First-principles data

Crystal; Case; Theory; Remark; Electronic contribution to the mean static polarizability [Å³]
gaseous StBu; name: tert-butanethiyl radical; ωB97M-V without VV10//ωB97X-D3(BJ); not checked against measurements; 10.9
gaseous CdH2; name: cadmium dihydride; ωB97M-V without VV10//ωB97X-D3(BJ); not checked against measurements; 5.26
gaseous AsH2(OMe); name: methoxyarsine; ωB97M-V without VV10//ωB97X-D3(BJ); not checked against measurements; 7.47
gaseous InCl2(OCH2CF3); name: dichloro(2,2,2-trifluoroethoxo)indium; ωB97M-V without VV10//ωB97X-D3(BJ); not checked against measurements; 13.5
gaseous P(SH)3; name: tris(sulfanyl)phosphine; ωB97M-V without VV10//ωB97X-D3(BJ); not checked against measurements; 13.9
gaseous GaH3(AsH3); name: (arsine)trihydridogallium; ωB97M-V without VV10//ωB97X-D3(BJ); not checked against measurements; 10.5
gaseous AlH2(NEtMe); name: (ethylmethylamido)dihydridoaluminium; ωB97M-V without VV10//ωB97X-D3(BJ); not checked against measurements; 11.5
gaseous Sn(O2CH); name: (formato)tin; ωB97M-V without VV10//ωB97X-D3(BJ); not checked against measurements; 9.57